{"compound": "Ga dangling bond (backed by three N) with added SH near the interface of HfO2 on GaN(0001)", "system": "0.7 Å deep in GaN, interface 1, Ga-face (0001) GaN/HfO2", "method": "DFT-HSE06", "remark": "one site in one model; its depth differs with its charge", "net spin magnetic moment in charge state +1 [μB]": 1, "Hirshfeld spin on the main spin-bearing atom, S, q = +1 [μB]": 0.51}
{"compound": "intermediate of the gas-phase oxidative addition Rh(EtCp)(CO) + CH4 → RhH(EtCp)(CH3)(CO)", "system": "singlet, with both the reactant and the product bonds", "method": "PBE0-D3(BJ)//ωB97X-D3(BJ)", "remark": "not checked against measurements", "enthalpy relative to the separated reactants at 298 K [kJ mol⁻¹]": -48.2}
{"compound": "gas-phase reaction WO(NH2)3Cl + NH3 → WO(NH2)4 + HCl", "method": "transition-state theory with Eckart tunneling on PW6B95-D3(BJ)//ωB97X-D3(BJ)", "remark": "the same calculation in ωB97M-V missed its lab check on rates", "decadic logarithm of the reaction rate constant in cm³ per molecule per second at 100 °C in the high-pressure limit": -23.5, "decadic logarithm of the reaction rate constant in cm³ per molecule per second at 200 °C in the high-pressure limit": -21.0, "decadic logarithm of the reaction rate constant in cm³ per molecule per second at 300 °C in the high-pressure limit": -19.5, "decadic logarithm of the reaction rate constant in cm³ per molecule per second at 400 °C in the high-pressure limit": -18.5}
{"compound": "beta-silicon nitride", "system": "Al dopant on a Si site next to an O dopant on a N site, charge-state-specific ground-state geometry", "method": "DFT-r2SCAN", "remark": "not checked against measurements", "lowest principal elastic dipole moment at charge 0 (positive sign: defect expands the lattice) [eV]": 1.8, "second-largest principal component of the elastic dipole tensor for charge state 0 (positive if the defect expands the lattice) [eV]": 4.7, "P1 in the 0 charge state (elastic dipole principal values ordered P1 ≥ P2 ≥ P3, positive for dilatation of the crystal) [eV]": 6.3}